Calculated properties

Mo adatom on pseudomorphic 2 ML Co/Cu(100) by transition-state theory on PBEsol (remark: not checked against measurements; functionals disagree on its spin; the added element's arrangement is assumed) => per-path rate constant for hopping in the lowest-barrier direction at 25 °C 14 s⁻¹, per-path rate constant for hopping in the lowest-barrier direction at 100 °C 2300 s⁻¹, per-path rate constant for hopping in the lowest-barrier direction at 250 °C 810000 s⁻¹, per-path rate constant for hopping in the lowest-barrier direction at 400 °C 2.1e+07 s⁻¹
a single Cu adatom on Ru(0001) with Mo in a quarter of its top layer by transition-state theory on PBEsol with r2SCAN+rVV10's prefactor (remark: not checked against measurements; the added element's arrangement is assumed) => per-path rate constant for hopping in the lowest-barrier direction at 25 °C 2.1e+08 s⁻¹, per-path rate constant for hopping in the lowest-barrier direction at 100 °C 1.3e+09 s⁻¹, per-path rate constant for hopping in the lowest-barrier direction at 250 °C 1.1e+10 s⁻¹, per-path rate constant for hopping in the lowest-barrier direction at 400 °C 3.4e+10 s⁻¹
Au_1 on Mo(110) by transition-state theory on RPBE with r2SCAN+rVV10's prefactor (remark: the same calculation in r2SCAN+rVV10 missed its lab check on barriers) => per-path rate constant for hopping in the lowest-barrier direction at 25 °C 9.5e+08 s⁻¹, per-path rate constant for hopping in the lowest-barrier direction at 100 °C 3.5e+09 s⁻¹, per-path rate constant for hopping in the lowest-barrier direction at 250 °C 1.6e+10 s⁻¹
W monomer on a pseudomorphic Au monolayer supported on W(110) by transition-state theory on RPBE with r2SCAN+rVV10's prefactor (remark: not checked against measurements; the adatom is metastable, as it's lower once it enters or rearranges the surface; functionals disagree on its spin; the added element's arrangement is assumed) => per-path rate constant for hopping in the lowest-barrier direction at 25 °C 20000 s⁻¹, per-path rate constant for hopping in the lowest-barrier direction at 100 °C 840000 s⁻¹, per-path rate constant for hopping in the lowest-barrier direction at 250 °C 5.9e+07 s⁻¹, per-path rate constant for hopping in the lowest-barrier direction at 400 °C 6.2e+08 s⁻¹